HSE06 (relaxed in HSE06) gives H interstitial defect in amorphous InGaZnO₄, cooling rate = 270 K/ps (mean of the samples) (remark: a learned potential made the glass; not checked against measurements; the RPA puts such levels lower in energy; some of its traps are shallow in r2SCAN, and may ionise in a larger cell) an energy of the conduction band minimum relative to the (+1/-1) transition level, between each charge state's most favourable site of -0.40 eV.